DFT results

Formula	Space group	System	Functional	Remark	Result
monoclinic Co2Fe3	C2/m, #12	+2.4% biaxial strain in the (001) plane, other dimensions held	MEAM (force field)	-	frequency of the lowest Γ-point optical mode (negative values denote imaginary frequencies) 86.45 1/cm
orthorhombic MgSnZn3O5	Imm2, #44	-	DFT (r2SCAN)	-	E_f -1.7 eV per atom
tetragonal ordered Sn2.5Ge0.5C2	I-4, #82	-	DFT (r2SCAN)	-	conduction-band effective mass 0.04 m_e
trigonal Al2C	P-3m1, #164	-	rVV10	without LO-TO splitting	highest-frequency Γ mode without LO–TO splitting 562 1/cm